crystal, space group, case, theory, DOS near EF (about ±0.4 eV) [states/eV per atom]
NiIrCaP2, #119, "As(P) defect, site fraction 1/10", DFT-PBEsol, 0.533